{"compound": "TaGeAs", "space_group": "I4mm", "method": "r2SCAN+SOC", "D(E) averaged from about 0.2 eV below to about 0.2 eV above E_F [states/eV per atom]": 0.377, "Fermi velocity averaged over the Fermi surface [10⁵ m/s]": 7.378}
{"compound": "AlC2Hf", "space_group": "P4/mmm, #123", "system": "under uniaxial strain of -2.4% in the [001] direction", "method": "DFT-r2SCAN", "D(E) averaged from about 0.2 eV below to about 0.2 eV above E_F [states/eV per atom]": 0.576, "Fermi velocity averaged over the Fermi surface [10⁵ m/s]": 4.648, "strain-induced change in total energy [meV atom⁻¹]": 6.347, "σ_uniaxial (tensile > 0) [GPa]": -7.687}
{"compound": "AuHfMoZr", "space_group": "F-43m, #216", "method": "DFT-PBEsol", "D(E) averaged from about 0.2 eV below to about 0.2 eV above E_F [states/eV per atom]": 0.769, "Fermi velocity averaged over the Fermi surface [10⁵ m/s]": 4.270, "Voigt–Reuss–Hill shear modulus [GPa]": 54.91, "Young's modulus (Voigt–Reuss–Hill average) [GPa]": 148.6, "C11 [GPa]": 217.3, "C12 [GPa]": 143.5}
{"compound": "Se6Sn2Ti", "space_group": "C2/m, #12", "method": "rev-vdW-DF2", "D(E) averaged from about 0.2 eV below to about 0.2 eV above E_F [states/eV per atom]": 0.348}
{"compound": "Cu3Ir4Si2", "space_group": "P-3m1, #164", "method": "HISS", "D(E) averaged from about 0.2 eV below to about 0.2 eV above E_F [states/eV per atom]": 0.316}
{"compound": "SbSrTi", "space_group": "I4/mmm, #139", "system": "under biaxial strain of +1% in the (110) plane", "method": "r2SCAN+SOC", "D(E) averaged from about 0.2 eV below to about 0.2 eV above E_F [states/eV per atom]": 0.946, "strain-induced change in total energy [meV atom⁻¹]": 1.772, "average in-plane stress (tensile positive) [GPa]": 0.998}
{"compound": "Ag2ZnCd", "space_group": "I-4m2", "method": "DFT-PBEsol", "D(E) averaged from about 0.2 eV below to about 0.2 eV above E_F [states/eV per atom]": 0.241, "Fermi velocity averaged over the Fermi surface [10⁵ m/s]": 12.57, "C11 [GPa]": 115.0, "C12 [GPa]": 116.7, "C13 [GPa]": 82.10, "C33 [GPa]": 130.3}
{"compound": "EuGe2-type BaSi2", "system": "under biaxial strain of +1.5% in the (0001) plane", "method": "DFT-r2SCAN", "D(E) averaged from about 0.2 eV below to about 0.2 eV above E_F [states/eV per atom]": 0.308, "Fermi velocity averaged over the Fermi surface [10⁵ m/s]": 5.613, "orientationally averaged unscreened plasma frequency [eV]": 3.441, "ħω_p,ab [eV]": 3.711, "intraband plasma frequency ω_p (E ∥ c) [eV]": 2.823, "⟨ρλ⟩ (orientational average) [10⁻¹⁶ Ω m²]": 27.61}